DFT results

Mg3BN3 [P4/mmm, no. 123], boron-site silver
functional: the study of a defect (r2SCAN, against HSE06's band edges, with one trapped carrier's self-interaction removed)
defect's formation energy in mid-gap, under the growth that favours it: 3.41 eV
defect's formation energy in mid-gap on its cheapest site, under the growth that favours it: 3.41 eV

BaAgSeF [P4/nmm]
functional: r2SCAN+rVV10
surface energy of the lowest termination of (001): 0.793 J/m²